* monoclinic Rb2CdBr4 (P21/m): r2SCAN+rVV10 electrons per atom (filled shells, Rb 4p) 6.0, band centre from the valence band top (filled shells, Rb 4p) -9.26 eV, electrons per atom (filled shells, Cd 4d) 10, band centre from the valence band top (filled shells, Cd 4d) -7.08 eV, electrons per atom (filled shells, Br 4p) 5.7, band centre from the valence band top (filled shells, Br 4p) -1.11 eV
* monoclinic RbNa3Ag2Sb2 (Pm): r2SCAN+rVV10 electrons per atom (filled shells, Rb 4p) 6.0, band centre from the valence band top (filled shells, Rb 4p) -11.52 eV, electrons per atom (filled shells, Ag 4d) 9.9, band centre from the valence band top (filled shells, Ag 4d) -4.17 eV, electrons per atom (filled shells, Sb 5s) 1.7, band centre from the valence band top (filled shells, Sb 5s) -8.36 eV
* monoclinic Cs2GeO2S (C2/m): r2SCAN+rVV10 electrons per atom (filled shells, Cs 5p) 5.9, band centre from the valence band top (filled shells, Cs 5p) -7.15 eV, electrons per atom (filled shells, Ge 4s) 0.7, band centre from the valence band top (filled shells, Ge 4s) -7.20 eV, electrons per atom (filled shells, Ge 4p) 1.4, band centre from the valence band top (filled shells, Ge 4p) -4.46 eV
* triclinic C16H12O9 (P-1): r2SCAN+rVV10 electrons per atom (filled shells, C 2p) 2.6, band centre from the valence band top (filled shells, C 2p) -4.80 eV, electrons per atom (filled shells, H 1s) 0.5, band centre from the valence band top (filled shells, H 1s) -6.32 eV, electrons per atom (filled shells, O 2p) 4.7, band centre from the valence band top (filled shells, O 2p) -3.95 eV
* rhombohedral Na3Pm3HfS8 (R-3m): r2SCAN+rVV10 electrons per atom (filled shells, Pm 5d) 1.8, electrons per atom (filled shells, Hf 5d) 2.5, electrons per atom (filled shells, S 3p) 4.8, band centre from the valence band top (filled shells, S 3p) -1.56 eV
* orthorhombic Sr5Rh (Pmma): r²SCAN electrons per atom (filled shells, Rh 4d) 9.1, band centre from the Fermi level (filled shells, Rh 4d) -1.55 eV
* Rb5TlF6 (C2/m): r²SCAN electrons per atom (filled shells, F 2p) 5.8, band centre from the valence band top (filled shells, F 2p) -1.58 eV
* monoclinic Na2In2GeS6 (Cc): r2SCAN+rVV10 electrons per atom (filled shells, In 5s) 0.9, band centre from the valence band top (filled shells, In 5s) -5.68 eV, electrons per atom (filled shells, In 5p) 1.5, electrons per atom (filled shells, Ge 4s) 1.2, band centre from the valence band top (filled shells, Ge 4s) -9.41 eV, electrons per atom (filled shells, Ge 4p) 2.2